Q: What does PBE0-D3(BJ)/SMD//B3LYP-D4 give for the water-driven breaking of the Si–O bond in Si(OH)3–OPO(OH)2 (model cluster for PSG) in aqueous solution, promoted by NH3 (associative pathway, 3 additional explicit waters, etchant concentration 1 mol/L) (remark: this method missed its lab check)?
A: The Gibbs energy of the reactant complex relative to the separated reactants (25 °C) is -72.1 kJ/mol, the Gibbs energy of the first transition state relative to the separated reactants (Si-O forms and H transfer, 25 °C) is -21.0 kJ/mol, the Gibbs energy of the intermediate relative to the separated reactants (adduct, 25 °C) is -22.7 kJ/mol and the Gibbs energy of the product complex relative to the separated reactants (25 °C) is -66.7 kJ/mol.

Q: What does rev-vdW-DF2 give for dissociation of adsorbed Si2Cl6 into 2 SiCl3* on Si-terminated CoSi2(111) precovered with 5.4 CH2CHCH2 nm⁻² (supercell area of 1.12 nm²) (remark: this method missed its lab check on clean surfaces' barriers; the surface itself rearranges; no saddle, and the path may rise further)?
A: The energy of the proposed path's top above the adsorbed reactant is 2.38 eV and the energy of the proposed path's top relative to the gas-phase reactant is 1.79 eV.

Task: estimate the rev-vdW-DF2 result for the reaction SiH2I2* → SiHI2* + H* on Si-terminated MnP-type RhSi(011) (axes b < a < c) precovered with 4.4 CH2CHCH2 per nm² (supercell area of 1.58 nm²) (remark: not checked against measurements; the layer rearranges into a higher form than its reference, and a lower one may exist).
Answer: reaction energy (each species adsorbed separately) -0.72 eV

Q: What does detailed balance with unit sticking on optB88-vdW//rev-vdW-DF2 give for Al(CH3CH(CH2)CH3)2(dmap) adsorbed on Al-terminated Ni2Al3(10-11) (dmap: 1-dimethylamino-2-propoxide) (remark: the same calculation in rev-vdW-DF2 missed its lab check on binding energies)?
A: The log10 of the desorption rate constant in s⁻¹ (200 °C) is -2.9, the log10 of the desorption rate constant in s⁻¹ (300 °C) is 1.0 and the log10 of the desorption rate constant in s⁻¹ (400 °C) is 3.7.

Q: What does LC-ωPBE-D3(BJ)/SMD//B3LYP-D4 give for aqueous Nb-O scission with OH⁻ as the etching species (NbO(OH)2-ONbO(OH)2 cluster for Nb2O5) (3 additional explicit water molecules, 1 M etchant, hydrolysis) (remark: this method missed its lab check; includes the metal's uptake of water; the metal may hold too few waters; forms with a further bridge, which can be much lower, were left out)?
A: The Gibbs energy of the product complex relative to the separated reactants (25 °C) is -48.6 kJ/mol.

Q: What does HISS give for niobium incorporated on the gallium sublattice (NbGa) in cubic gallium monophosphide (spin magnetic moments of 2 and 1 μB in charge states 0 and -1, respectively) (remark: the spin is unsure; such values missed their lab check)?
A: The relaxation energy (charge 0, from the geometry of charge -1) is 0.09 eV, the Huang Rhys factor (charge 0, from the geometry of charge -1) is 3.1, the effective phonon energy (charge 0, along the 0/-1 configuration coordinate) is 24 meV, the relaxation energy (charge -1, from the geometry of charge 0) is 0.08 eV, the Huang Rhys factor (charge -1, from the geometry of charge 0) is 3.0 and the effective phonon energy (charge -1, along the 0/-1 configuration coordinate) is 24 meV.

Q: What does r²SCAN+rVV10 give for a 4-atom Mn cluster on bare InP(110) (remark: this method missed its lab check; reactions weren't searched for, so a lower one may exist)?
A: The energy of a form that breaks surface bonds, relative to the lowest intact form is -0.79 eV.

Task: estimate the r2SCAN meta-GGA result for an O atom (bonded to 2 In, 1 Ga and 1 Zn at 1.85 to 2.56 Å) in non-crystalline In–Ga–Zn oxide with [In]:[Ga]:[Zn] = 2:1:2 (pristine, quenched model 7) (remark: such values missed their lab check; a learned potential made the glass).
Answer: quadrupole coupling C_Q of ¹⁷O 3.42 MHz and field-gradient asymmetry η 0.88